First-principles data

CuRh3La6 [P21/m]
functional: r2SCAN
resistivity × MFP, worst axis: 51.0 ×10⁻¹⁶ Ω m²

V6O7F5 [P1]
functional: HSE06
theoretical E_gap: 1.07 eV

CaIn2Ge2 [P-3m1]
functional: HSE06
theoretical E_gap: 0.00 eV

Al9Pd2Ca [I41/amd]
functional: r2SCAN
free-carrier plasma energy without interband screening: 3.47 eV
lowest principal unscreened plasma frequency: 2.88 eV
first (lowest) plasmon energy: 15.74 eV
quasi-static Q_LSPR (−ε1/ε2) at 633 nm: 0.47
opaque-surface solar absorptance α_sol: 29 %
fraction of daylight transmitted by a 10-nm-thick film: 15 %